Simulation summary

crystal, theory, radial distance R of the 4 nearest Te atoms from Cd [angstrom], Cd–Te bond-stretching force constant (4 nearest Te neighbours) [eV/Å²]
cadmium telluride (CdTe), DFT-PBEsol, 2.81, 3.4